La3Ni2O6 [I4/mmm]; r2SCAN+U; bulk over shear modulus: 2.34; longitudinal sound speed: 5.71 km/s; transverse sound speed: 2.98 km/s; mean sound speed: 3.33 km/s; Debye temperature: 411 K; minimum lattice thermal conductivity: 1.1 W/(m K)
hexagonal Zr₃AuC₂ [No. 194]; r2SCAN meta-GGA; bulk over shear modulus: 2.10